Simulation summary

NiCr2O7 (nickel dichromate) (P2_1, monoclinic) by r²SCAN+U -> volume 15 Å³/atom